Simulation summary

tetragonal NaSr2LaTi4O12 (P-42m, tetragonal)
functional: GGA-PBE
lattice parameter along the a axis: 5.520 angstrom
c-axis lattice parameter: 7.890 angstrom
ρ_calc: 4.978 g/cm³
mean distance to the closest neighbouring atom: 2.092 angstrom
mean Sr–neighbor distance (12 nearest neighbors): 2.787 angstrom

cubic Hf3TiN4 (Pm-3m, cubic)
functional: GGA-PBE
lattice parameter along the a axis: 4.480 angstrom

trigonal Pd5Ni (P-3m1, trigonal), Li atom occupying a Pd lattice site (site 1 of 3), site fraction 1/20
functional: GGA-PBE
lattice parameter along the a axis: 2.757 angstrom
c-axis lattice parameter: 13.31 angstrom
average nearest-neighbor distance at the 12-coordinate dopant site: 2.770 angstrom
ΔV_atom/V_atom: -0.780 %

rhombohedral AgNO3 (R3c, rhombohedral), Cd atom occupying an Ag lattice site, x_Cd = 25%
functional: GGA-PBEsol
lattice parameter along the a axis: 4.987 angstrom
c-axis lattice parameter: 17.60 angstrom
average nearest-neighbor distance at the 6-coordinate dopant site: 2.346 angstrom
ΔV_atom/V_atom: -0.551 %

monoclinic Ga5P3AsSb (Cm, monoclinic)
functional: r²SCAN
lattice parameter along the a axis: 6.894 angstrom
b-axis lattice constant: 3.980 angstrom
c-axis lattice parameter: 16.44 angstrom

α-cristobalite SiO2, F atom occupying an O lattice site, x_F = 6.25%
functional: DFT-LDA
lattice parameter along the a axis: 4.940 angstrom
c-axis lattice parameter: 7.231 angstrom
average nearest-neighbor distance at the 2-coordinate dopant site: 2.095 angstrom
ΔV_atom/V_atom: 6.592 %

LaPdGa3 (I-4m2)
functional: DFT-LDA
lattice parameter along the a axis: 4.228 angstrom
c-axis lattice parameter: 10.42 angstrom

hexagonal GeO2, In atom occupying a Ge lattice site, site fraction 1/9
functional: GGA-PBEsol
lattice parameter along the a axis: 5.136 angstrom
c-axis lattice parameter: 5.694 angstrom
average nearest-neighbor distance at the 4-coordinate dopant site: 2.035 angstrom
ΔV_atom/V_atom: 3.320 %

monoclinic Cd5SeTe4 (Cm, monoclinic)
functional: GGA-PBE
lattice parameter along the a axis: 8.002 angstrom
b-axis lattice constant: 4.629 angstrom
c-axis lattice parameter: 19.03 angstrom
ρ_calc: 5.478 g/cm³
mean distance to the closest neighbouring atom: 2.808 angstrom
mean Se–neighbor distance (4 nearest neighbors): 2.750 angstrom

monoclinic YSc2N3 (C2/m, monoclinic), Ga atom occupying a Sc lattice site, site fraction 1/10
functional: GGA-PBEsol
lattice parameter along the a axis: 5.644 angstrom
b-axis lattice constant: 9.745 angstrom
c-axis lattice parameter: 3.239 angstrom
average nearest-neighbor distance at the 6-coordinate dopant site: 2.306 angstrom
ΔV_atom/V_atom: -0.551 %

trigonal Cd3SeTe2 (P3m1, trigonal)
functional: GGA-PBE
lattice parameter along the a axis: 4.583 angstrom
c-axis lattice parameter: 11.22 angstrom

orthorhombic LaMnSi2 (Cmcm, orthorhombic), Gd atom occupying a La lattice site, doped at 1 in 8, biaxially strained by -1% in the (010) plane
functional: GGA-PBEsol
lattice parameter along the a axis: 4.066 angstrom
b-axis lattice constant: 17.57 angstrom
c-axis lattice parameter: 3.952 angstrom
average nearest-neighbor distance at the 14-coordinate dopant site: 3.136 angstrom
ΔV_atom/V_atom: -0.569 %

tetragonal SrCu2S2 (I4/mmm, tetragonal), As atom occupying a S lattice site, site fraction 1/10
functional: GGA-PBEsol
lattice parameter along the a axis: 3.773 angstrom
c-axis lattice parameter: 12.21 angstrom
average nearest-neighbor distance at the 4-coordinate dopant site: 2.406 angstrom
ΔV_atom/V_atom: 1.438 %

GeSe2 (P-3m1)
functional: rev-vdW-DF2
lattice parameter along the a axis: 3.624 angstrom
c-axis lattice parameter: 6.061 angstrom

hexagonal ZrTaN2 (P-6m2, hexagonal)
functional: GGA-PBE
lattice parameter along the a axis: 3.063 angstrom
c-axis lattice parameter: 5.584 angstrom
ρ_calc: 10.98 g/cm³
mean distance to the closest neighbouring atom: 2.232 angstrom
minimum interatomic distance: 2.211 angstrom

Al2PAs (R3m), Pb substituting for Al (next to 1 As and 3 P), under -1.2% of biaxial strain in the (0001) plane ({111} on the underlying cubic axes), 1 in 14
functional: GGA-PBEsol
lattice parameter along the a axis: 3.894 angstrom
c-axis lattice parameter: 19.76 angstrom
average nearest-neighbor distance at the 4-coordinate dopant site: 2.688 angstrom
ΔV_atom/V_atom: 1.622 %

tetragonal Sr3Hf2TaO9 (P4/mmm, tetragonal), N atom occupying an O lattice site (site 2 of 4), site fraction 1/18
functional: r²SCAN
lattice parameter along the a axis: 4.080 angstrom
c-axis lattice parameter: 12.30 angstrom
average nearest-neighbor distance at the 2-coordinate dopant site: 1.993 angstrom
ΔV_atom/V_atom: 0.247 %

trigonal TiSn3S4Se4 (P3m1, trigonal)
functional: PBE+D3(BJ)
lattice parameter along the a axis: 3.684 angstrom
c-axis lattice parameter: 23.47 angstrom

orthorhombic ZrNiSi2 (Pmn21, orthorhombic)
functional: GGA-PBE
lattice parameter along the a axis: 3.877 angstrom
b-axis lattice constant: 5.718 angstrom
c-axis lattice parameter: 5.225 angstrom
ρ_calc: 5.909 g/cm³
mean distance to the closest neighbouring atom: 2.466 angstrom
minimum interatomic distance: 2.366 angstrom

W2Se3Te (Pmn21)
functional: rev-vdW-DF2
lattice parameter along the a axis: 3.360 angstrom
b-axis lattice constant: 5.809 angstrom
c-axis lattice parameter: 13.44 angstrom
ρ_calc: 9.270 g/cm³
mean distance to the closest neighbouring atom: 2.578 angstrom
mean spacing of neighbouring layers: 6.719 angstrom

monoclinic SrTiO3 (Pm, monoclinic)
functional: GGA-PBEsol
lattice parameter along the a axis: 3.896 angstrom
b-axis lattice constant: 3.888 angstrom
c-axis lattice parameter: 3.897 angstrom

trigonal MgCdSTe (P3m1, trigonal), Ag atom occupying a Cd lattice site, 25% Ag-doped, at a (0001) biaxial strain of +1% (ordered structure's axes)
functional: GGA-PBE
lattice parameter along the a axis: 4.427 angstrom
c-axis lattice parameter: 7.088 angstrom
average nearest-neighbor distance at the 4-coordinate dopant site: 2.684 angstrom
ΔV_atom/V_atom: -0.028 %

rhombohedral Hg2PBr (R3m, rhombohedral)
functional: GGA-PBEsol
lattice parameter along the a axis: 4.312 angstrom
c-axis lattice parameter: 21.92 angstrom
ρ_calc: 7.230 g/cm³
mean distance to the closest neighbouring atom: 2.563 angstrom
minimum interatomic distance: 2.433 angstrom

monoclinic GaAl3As4 (Cm, monoclinic)
functional: DFT-LDA
lattice parameter along the a axis: 14.78 angstrom
b-axis lattice constant: 3.977 angstrom
c-axis lattice parameter: 6.883 angstrom
ρ_calc: 4.175 g/cm³
mean distance to the closest neighbouring atom: 2.437 angstrom
β angle of the conventional unit cell: 117.7 °

tetragonal Pt2Ni2GeSi3 (P4mm, tetragonal), Co atom occupying a Si lattice site (next to 4 Ge, 5 Ni and 1 Pt), doped at 1 in 12, biaxially strained by -2% in the (001) plane
functional: GGA-PBE
lattice parameter along the a axis: 3.291 angstrom
c-axis lattice parameter: 10.05 angstrom
average nearest-neighbor distance at the 10-coordinate dopant site: 2.624 angstrom
ΔV_atom/V_atom: 0.490 %

alpha-MoGe2, W atom occupying a Mo lattice site, x_W = 12.5%
functional: GGA-PBEsol
lattice parameter along the a axis: 6.327 angstrom
b-axis lattice constant: 3.438 angstrom
c-axis lattice parameter: 8.547 angstrom
average nearest-neighbor distance at the 9-coordinate dopant site: 2.663 angstrom
ΔV_atom/V_atom: 0.118 %

TaWGe2Si2, (100)-oriented slab, ~8 Å thick, indexed on the ordered crystal's axes
functional: GGA-PBE
lattice parameter along the a axis: 3.319 angstrom
b-axis lattice constant: 6.630 angstrom
mean distance to the closest neighbouring atom: 2.609 angstrom
geometric thickness (center to center of the outermost atoms): 6.951 angstrom

Ni3Si (Pm-3m), Co substituting for Ni, 1 in 24
functional: GGA-PBEsol
lattice parameter along the a axis: 3.460 angstrom
average nearest-neighbor distance at the 12-coordinate dopant site: 2.441 angstrom
ΔV_atom/V_atom: -0.109 %

wolframite-type ScTaO4
functional: GGA-PBE
lattice parameter along the a axis: 4.840 angstrom
b-axis lattice constant: 5.757 angstrom
c-axis lattice parameter: 5.157 angstrom
ρ_calc: 6.703 g/cm³
mean distance to the closest neighbouring atom: 1.969 angstrom
β angle of the conventional unit cell: 91.38 °

trigonal BeMg2S2Se (P3m1, trigonal)
functional: r²SCAN
lattice parameter along the a axis: 3.869 angstrom
c-axis lattice parameter: 9.675 angstrom

ZrSnS4 (Imma)
functional: GGA-PBE
lattice parameter along the a axis: 7.396 angstrom
b-axis lattice constant: 7.423 angstrom
c-axis lattice parameter: 10.70 angstrom
ρ_calc: 3.825 g/cm³
mean distance to the closest neighbouring atom: 2.576 angstrom
mean Sn–neighbor distance (6 nearest neighbors): 2.607 angstrom

hexagonal Mg2PBr (P-6m2, hexagonal)
functional: GGA-PBEsol
lattice parameter along the a axis: 4.584 angstrom
c-axis lattice parameter: 5.329 angstrom
ρ_calc: 2.731 g/cm³
mean distance to the closest neighbouring atom: 2.647 angstrom
mean Br–neighbor distance (5 nearest neighbors): 2.654 angstrom